First-principles data

Formula  Symmetry  Method  Work function [eV]
intermetallic Au3InPb (0001)  P-3m1  r2SCAN+rVV10  3.6
NiAs-type NbS (10-12)  -  PBE  3.8